Calculated properties

r2SCAN predicts that B substituting for Si at the coincidence interface of B20 CoSi(001) with N-terminated TiN(111) (substituting on the most open Si site, one solute atom per 1.15 nm², matched at 6:15 surface cells, rotated by 0°, TiN strained by 1.5% and -2.4%) (remark: not checked against measurements; an idealized interface, with no sites tried inside the TiN; r2SCAN probably overstates its magnetism; may not be fully relaxed; the host has moments that may be an artifact; the interface was relaxed in a higher electronic state) has an energy change on moving the solute from a substitutional site in bulk CoSi to the segregation site of -0.41 eV.